Simulation summary

[r2SCAN+rVV10] Ge(110) with one H on every top Ge atom after H→Cl exchange of 6.6 per nm², 1.36 nm² cell (remark: from a provisional projection): mean Cl-Ge ICOHP (added Cl bonded to 1 Ge) = -6.36 eV, mean Cl-Ge bond order ICOBI (added Cl bonded to 1 Ge) = 0.89